Calculations on Ge2ON2 (Cmc2_1, #36) with r2SCAN yield an elastic stiffness constant C44 of 105 GPa, an elastic stiffness constant C55 of 36.8 GPa and an elastic stiffness constant C66 of 47.2 GPa.